{"compound": "hydroxylated Al₂O₃(0001) of the α phase, with 15.3 bridging OH groups per nm²", "system": "reaction O-TiCl3* + H2O → O-TiCl2(OH)* + HCl (co-reactant's ligand exchange; following O-H* + TiCl4 → O-TiCl3* + HCl; the grafted Ti is bonded to one O and two OH of the surface), 1.37 nm² cell", "method": "r²SCAN+rVV10", "length of the newly formed Ti–O bond in the product [Å]": 1.83}
{"compound": "hydroxylated rutile-SnO₂(110) carrying 4.7 terminal OH nm⁻² and 4.7 bridging OH nm⁻²", "system": "reaction O-H* + Ti(NMe2)4 → O-Ti(NMe2)3* + HNMe2 (first ligand exchange), 1.29 nm² cell", "method": "r²SCAN+rVV10", "remark": "sensitive to the slab's thickness", "Ti-O bond length of the newly formed bond in the product [Å]": 1.93}